Simulation summary

DFT (LDA) predicts that Ni4CdSb (C2/m, monoclinic) (remark: doubtful) has a calculated Eg of 0.00 eV.
r2SCAN+SOC predicts that LaCuSb2 (P4/nmm, tetragonal) (remark: doubtful) has a density of states within about 0.2 eV of the Fermi energy of 0.280 states/eV per atom.